RPBE predicts that the (11-20) facet of rhombohedral InGa4Sb5 in R3m (8.8 Å thin film) has a CBM depth below vacuum of 3.61 eV.